First-principles data

Compound	Method	Remark	Standard deviation σ of the site-resolved (+1/-1) charge-state transition levels (hydride centers only at charge -1) [eV]
hydrogen interstitial defect in a-In-Sb-O, In/Sb = 5/1	HSE06 hybrid DFT	a learned potential made the glass; not checked against measurements; the RPA puts such levels lower in energy	0.10